Calculated properties

With DFT-PBEsol, we obtain for Au replacing Zn (site 3 of 3) in monoclinic Hg₂Zn₃S₅ (Cm) (substitution level 1/9) a substitution energy E_sub of 2.48 eV.
Calculations on Se replacing Te (4-fold site) in monoclinic Tl₂Te₃ (C2/m) (substitution level 1/18) with hybrid DFT (HSE06) (remark: doubtful: it includes the strain energy of another functional's geometry) yield a substitution energy E_sub of 0.32 eV.
Calculations on Sn replacing Sb (site 4 of 4) in monoclinic Sb₄Te₃ (C2/m) (substitution level 1/24) with DFT (r2SCAN) (remark: doubtful: it includes the strain energy of another functional's geometry) yield a substitution energy E_sub of -0.26 eV.
Calculations on Hg replacing Zn in tetragonal VNi₂Zn (P4/mmm) (substitution level 1/8) with AM05 (remark: doubtful: it includes the strain energy of another functional's geometry) yield a substitution energy E_sub of 1.28 eV.
Calculations on Cl replacing Br (site 2 of 2) in rhombohedral RbK₂SbBr₆ (R3) (substitution level 1/18) with PET-OMat-S (machine-learned potential) yield a substitution energy E_sub of -0.40 eV.
With hybrid DFT (HSE06), we obtain for Ca replacing Ag in monoclinic AgNCO (P2₁/m) (substitution level 1/8) (remark: doubtful: it includes the strain energy of another functional's geometry) a substitution energy E_sub of -3.32 eV.
Calculations on Ge substituting for In (next to 8 In and 4 Y) in YScIn6 (P4/mmm) (1 in 24) with hybrid DFT (HSE06) yield a substitution energy E_sub of 0.12 eV.
With r2SCAN+rVV10, we obtain for Al replacing Sb (site 2 of 2) in hexagonal GeSb₄Te₇ (P3̄m1) (substitution level 1/16) a substitution energy E_sub of -0.66 eV.
With DFT (LDA), we obtain for As replacing Sb in orthorhombic Ti₂FePtSb₂ (Fdd2) (substitution level 1/8) (remark: doubtful: it includes the strain energy of another functional's geometry) a substitution energy E_sub of -0.16 eV.
With DFT-PBEsol, we obtain for Ge substituting for Sn (site 1 of 7) in Co2Sn13 (P-1) (1 in 26) a substitution energy E_sub of 0.03 eV.
With OFR2, we obtain for Ag substituting for Pt in Mg4IrPtAl2 (P-6m2) (1 in 4) (remark: doubtful: it includes the strain energy of another functional's geometry) a substitution energy E_sub of 2.24 eV.
With DFT-PBEsol, we obtain for O replacing N in hexagonal Ti₃GaN₂ (P6₃/mmc) (substitution level 1/16) a substitution energy E_sub of -1.23 eV.
Calculations on Fe replacing Mn in cubic TiMo₂Mn (F4̄3m) (substitution level 1/8) with MACE-MPA-0 (machine-learned potential) yield a substitution energy E_sub of 0.32 eV.
Calculations on Cl replacing S in rhombohedral CsAcS₂ (R3̄m) (substitution level 1/14) with r2SCAN+D3(BJ) (remark: doubtful) yield a substitution energy E_sub of 0.47 eV.
Calculations on Zn substituting for Ga in GaAl4As2Sb3 (I-4m2) (1 in 5) with DFT-PBEsol yield a substitution energy E_sub of 0.59 eV.
Calculations on S replacing O (site 1 of 4) in Zn₂SiO₄-V (substitution level 1/16) with DFT (LDA) (remark: doubtful: it includes the strain energy of another functional's geometry) yield a substitution energy E_sub of 4.73 eV.